{"formula": "bare Cu(111)", "case": "reaction HfCp(NMe2)3 → Hf(C5H5)(NMe2)2* + NMe2* (HfCp(NMe2)3 = (cyclopentadienyl)tris(dimethylamido)hafnium) at a full inhibitor layer of butyltrihydroxysilane (bound by Si(nBu)(OH)3 → SiC4H11O3* + ½ H2; 5.4 per nm²), 1.48 nm² cell, gas at 10 Pa", "xc": "transition-state theory on r2SCAN+rVV10", "remark": "not checked against measurements; a surface atom is drawn up, over an unknown barrier; from a constrained structure, not a true saddle; its electronic state is in doubt; the final products' energy is unknown; the reference layer relaxed to a lower form; with estimated vibrations", "base-10 logarithm of the per-site net rate in s⁻¹ at 150 °C, assuming no competing reactions": -43.5, "base-10 logarithm of the per-site net rate in s⁻¹ at 250 °C, assuming no competing reactions": -36.2, "base-10 logarithm of the per-site net rate in s⁻¹ at 350 °C, assuming no competing reactions": -31.3}
{"formula": "a-Al2O3 with an OH site density of 7.2 sites/nm²", "case": "reaction O-[C5H10F3Si]* + MoO2Cl2 → O-MoO2Cl* + [C5H10F3Si]Cl at a full inhibitor layer of (dimethylamino)dimethyl(3,3,3-trifluoropropyl)silane (bound by SiMe2(C2H4CF3)(NMe2) + H* → SiC5H10F3* + C2H7N; 1.8 per nm²), less one molecule per cell,, 1.11 nm² cell, gas at 10 Pa", "xc": "transition-state theory on ωB97M-V//r2SCAN+rVV10", "remark": "not checked against measurements; one patch of a glass that a learned potential made; the slab has a lower form; with estimated vibrations", "base-10 logarithm of the per-site net rate in s⁻¹ at 250 °C, assuming no competing reactions": -2.9, "base-10 logarithm of the per-site net rate in s⁻¹ at 400 °C, assuming no competing reactions": -2.0, "base-10 logarithm of the per-site net rate in s⁻¹ at 550 °C, assuming no competing reactions": -1.7}